First-principles data

| crystal | case | functional | remark | transition level above valence band of amorphous HfO2 (0/-2) [eV] | transition level below conduction band of amorphous HfO2 (0/-2) [eV] | transition level above valence band of amorphous SiO2 (0/-2) [eV] | transition level below conduction band of amorphous SiO2 (0/-2) [eV] |
|---|---|---|---|---|---|---|---|
| O_i near the a-HfO$_{2}$/a-SiO$_{2}$ interface | on the a-HfO$_{2}$ side, 3.4 Å from interface 2, bonds: 2 O at charge +2, 4 Hf at charge -2 | hybrid DFT (HSE06) | one site in one model; includes a wider rearrangement of the stack; the defect moves or rebonds away from this site; this method missed its lab check | 2.14 | 3.42 | 2.66 | 4.81 |